DFT results

Formula, System, Functional, Remark, Reaction energy for formation from 0.667 TiO2 (rutile) + 0.333 SnO2 (rutile) [meV per formula unit]
coherent rutile TiO2/SnO2 multilayer with periodic (101) stacking, "repeating sequence of 2 then 1 cation planes, unstressed cell", HSE06 on r2SCAN+rVV10 geometries, not checked against measurements; the rutile cell can't hold a distortion that may lower it, 64.2